According to r2SCAN+rVV10, the ligand transfer F* + BBr3 → Br* + BFBr2, which hands Br to a top Hf atom (originally bonded to 5 F and 1 O) on amorphous HfO₂ surface with an F coverage of 6.7 nm⁻² (lateral cell area of 1.19 nm²) (remark: one patch of a glass that a learned potential made; the surface is metastable, as it has a lower form) has a zero-point energy contribution to the adsorption energy prior to reaction of 0.02 eV and a ΔE_ZPE for the reaction, from isolated reactants to isolated products of 0.02 eV.
According to r2SCAN, a C–Ga defect pair (C_O–Ga_Hf) in hafnium zirconate [No. 7] (polar orthorhombic phase, Hf and Zr in alternate (001) planes, charge +3, at a 3-fold site of O, C1 symmetry, local vibrational mode: the 4th highest of 4) (remark: the structure may be metastable in r2SCAN; may lie within the host's longitudinal optical band) has a mode kinetic energy fraction on O at 1.44 Å from the defect's C of 0.45, a mode kinetic energy fraction on O at 1.43 Å from the defect's C of 0.19, a mode kinetic energy fraction on O at 1.40 Å from the defect's C of 0.16 and a fraction of the mode's kinetic energy localized on the defect's C atom of 0.13.
At the HSE06 level, substitutional Te on the O site (Te_O) in cubic diindium trioxide (spin magnetic moments of 1 and 0 μB in charge states +1 and 0, respectively) (remark: one charge is never the lowest (negative U); the host also self-traps holes; such energies were too low in their lab check) shows a vertical emission energy for recombination of a valence band hole with the defect in charge state 0 of 1.06 eV.
At the HSE06 ΔSCF on r2SCAN+rVV10 geometries level, a Ta atom (bonded to 5 Cl, and to Ge of the surface) of intact adsorbed TaCl5 on bare Ge(100), with buckled dimers (p(2×2)) (coverage 0.78 per nm²) (remark: not checked against measurements; less sure, as electrons probably drifted into a level that the hole pulls down; less sure for a transition metal in a compound) shows a Ta 4f7/2 CLS relative to Ta coordinated to 5 Cl in an isolated TaCl₅ molecule of -3.23 eV.
At the TASK on r2SCAN+rVV10 geometries level, antimony-doped 2H-MoTe₂ (P63/mmc) at a doping level of 5.4×10²⁰ atoms/cm³ (2.08% Te-site substitution) (layered bulk, neutral dopants in a periodic supercell, undoped r2SCAN+rVV10 lattice parameters, without SOC) (remark: not checked against measurements) shows an undoped-host energy of the K conduction-band valley measured from the conduction band minimum of 0.027 eV, a shift on doping of the K conduction valley relative to the conduction band minimum of 0.000 eV, an energy separation of the K valence valley below the VBM in the pristine host of 0.038 eV and a change in the K-point valence valley depth below the VBM due to doping of 0.011 eV.
At the rev-vdW-DF2 level, an ordered monolayer of the phosphonic acid C18H39O3P (R-PO(OH)2 → RPO3H* + H*, R = octadecyl, H* on a surface anion) on bare tetragonal SrTiO3(001), SrO-ended (4.95 molecules/nm², 3 per cell) (remark: this kind of calculation missed its lab check; such changes were mostly too negative) shows a work function change upon coating (vacuum level shift, no band bending) of 1.82 eV.
At the r2SCAN level, a Re–H defect pair (Re_W–Hᵢ) in 2H-tungsten(IV) selenide (2H polytype, at the measured lattice, charge +1, C2v symmetry, local vibrational mode: the highest of 3) shows a fraction of the mode's kinetic energy localized on the defect's H atom of 1 and an angle between the c axis and the displacement of the defect H atom of 90 °.
At the r2SCAN+rVV10 level, SiH₂Cl₂ on fluorine-treated anatase TiO₂(001), terminal F density 4.7 nm⁻² (coverage 0.78 × 10¹⁴ cm⁻², molecular state) (remark: partly dissociated, with a bond stretched by over 18%; the real surface's reconstruction is left out; at best metastable, as a reacted form is lower in r2SCAN+rVV10) shows a net Bader charge of the adsorbate of 0.27 e and a change in vacuum level on adsorption of -0.11 eV.
At the HISS level, near-interface In_Si in an a-SiO₂/a-InGaZnO₄ stack (0.9 Å into the amorphous SiO2 from interface 2, at a site bonded to 4 O, Fermi level at the VBM of amorphous InGaZnO4, against tetragonal In and Si) (remark: one site in one model; includes a wider rearrangement of the stack; a hybrid's energy for a metal is a doubtful reference; not checked against measurements) shows a ΔH_f (q = 0) of 5.93 eV and a ΔH_f (q = -1) of 7.30 eV.
According to r2SCAN, Si self-diffusion along the Σ3 (112)[1-10] symmetric tilt grain boundary in diamond-cubic Si (charge 0) (remark: not checked against measurements) has a diffusion activation energy along [11̄0], including any defect formation of 2.85 eV and a diffusion activation energy along [111̄], including any defect formation of 3.99 eV.
According to ωB97M-V//r2SCAN+rVV10, the ligand transfer F* + HI → I* + HF, which hands I to a top Al atom (originally bonded to 2 O and 2 F) on fluorine-passivated α-Al₂O₃(0001) with 10.2 fluorine atoms per nm² (lateral cell area of 1.37 nm²) (remark: not checked against measurements; the starting site has a lower form) has an energy of the deepest well located, relative to the separated reactants of -0.55 eV and a reaction energy from the strongest-bound state located to the separated products of 0.79 eV.
At the RPBE//rev-vdW-DF2 level, the reaction ScBr3(g) + 5/6 Si3H8(g) → ScSi(s) + 3/2 SiBr2(g) + 10/3 H2(g) (remark: this method missed its lab check, putting depositions too far uphill) shows an electronic reaction energy ΔE_r of 2.47 eV, a ΔG at 200 °C with each gas at 1 bar of 0.83 eV, a ΔG at 300 °C with each gas at 1 bar of 0.53 eV and a ΔG at 400 °C with each gas at 1 bar of 0.22 eV.